Computed values

We ran HSE on Sr2CuSeO6 (C2/m, monoclinic) and found that its max. atomic moment is 0.77 Bohr magnetons, its μ_0M_s is 0.00 T and its energy change from FM to the most stable non-FM ordering is -35 meV per magnetic atom. We ran r²SCAN on the titanium tin oxide Ti3SnO (Pm-3m, cubic) and found that its max. atomic moment is 0.64 Bohr magnetons, its μ_0M_s is 0.52 T, its absolute DOS spin polarization at E_F is 9 % and its energy change from FM to the most stable non-FM ordering is 10 meV per magnetic atom. When Fe17Ni12 (I-43m) is calculated with r²SCAN, the max. atomic moment is 3.15 Bohr magnetons, the μ_0M_s is 2.02 T, the absolute DOS spin polarization at E_F is 63 % and the energy change from FM to the most stable non-FM ordering is 32 meV per magnetic atom. When the thulium cobalt bromide TmCoBr (P-3m1, trigonal) is calculated with r2SCAN+rVV10 (remark: 4f moments left out; the magnetic order is undecided), the max. atomic moment is 1.54 Bohr magnetons, the μ_0M_s is 0.19 T, the absolute DOS spin polarization at E_F is 8 % and the energy change from FM to the most stable non-FM ordering is 0.0 meV per magnetic atom. We ran r²SCAN on the iron germanide Fe13Ge3 (Pm-3m, cubic) and found that its max. atomic moment is 2.88 Bohr magnetons, its μ_0M_s is 2.03 T, its absolute DOS spin polarization at E_F is 48 % and its energy change from FM to the most stable non-FM ordering is 100 meV per magnetic atom. When the scandium manganese silicide ScMn6Si6 (P6/mmm, hexagonal) is calculated with r²SCAN, the max. atomic moment is 2.20 Bohr magnetons, the μ_0M_s is 0.00 T, the absolute DOS spin polarization at E_F is 0.00 % and the energy change from FM to the most stable non-FM ordering is -11 meV per magnetic atom. When LaCoSb3 (Pbcm) is calculated with r²SCAN (remark: the magnetic order is undecided), the max. atomic moment is 0.78 Bohr magnetons, the μ_0M_s is 0.06 T, the absolute DOS spin polarization at E_F is 9 % and the energy change from FM to the most stable non-FM ordering is 1 meV per magnetic atom. When the uranium tantalum carbide UTaC2 (R-3m, rhombohedral) is calculated with r²SCAN, the max. atomic moment is 1.19 Bohr magnetons, the μ_0M_s is 0.00 T, the absolute DOS spin polarization at E_F is 0.00 % and the energy change from FM to the most stable non-FM ordering is -22 meV per magnetic atom. When the zirconium vanadium oxide ZrVO4 (P2/c, monoclinic) is calculated with HSE, the max. atomic moment is 0.76 Bohr magnetons, the μ_0M_s is 0.00 T and the energy change from FM to the most stable non-FM ordering is -2 meV per magnetic atom. We ran r²SCAN on the V-Fe-Ni compound V6FeNi (Pm-3, cubic) and found that its max. atomic moment is 1.48 Bohr magnetons, its μ_0M_s is 0.00 T, its absolute DOS spin polarization at E_F is 0.00 % and its energy change from FM to the most stable non-FM ordering is -9 meV per magnetic atom. We ran r²SCAN on the iron aluminum silicide FeAl2Si2 (C2/m, monoclinic) and found that its max. atomic moment is 0.93 Bohr magnetons, its μ_0M_s is 0.00 T, its absolute DOS spin polarization at E_F is 0.00 % and its energy change from FM to the most stable non-FM ordering is -11 meV per magnetic atom. We ran r2SCAN+U on the scandium vanadium oxide ScVO3 (R-3, rhombohedral) (remark: the magnetic order is undecided) and found that its max. atomic moment is 1.55 Bohr magnetons, its μ_0M_s is 0.43 T and its energy change from FM to the most stable non-FM ordering is 0.0 meV per magnetic atom. We ran r2SCAN+U on RbFeF4 (Pmmn) and found that its max. atomic moment is 4.02 Bohr magnetons, its μ_0M_s is 0.00 T and its energy change from FM to the most stable non-FM ordering is -83 meV per magnetic atom. We ran r2SCAN+U on Th2S3-type Ti2O3 and found that its max. atomic moment is 0.52 Bohr magnetons and its μ_0M_s is 0.00 T.